Calculated properties

Holes in Sr<sub>2</sub>Sn<sub>3</sub>O<sub>8</sub> (C2/m) was studied in HSE06 with spin–orbit coupling, where its Seebeck coefficient α for a doping density of 1e+18/cm³ at 600 K equals 798 μV/K, its Seebeck coefficient α for a doping density of 1e+19/cm³ at 600 K equals 600 μV/K, its Seebeck coefficient α for a doping density of 1e+20/cm³ at 600 K equals 402 μV/K and its Seebeck coefficient α for a doping density of 1e+21/cm³ at 600 K equals 206 μV/K.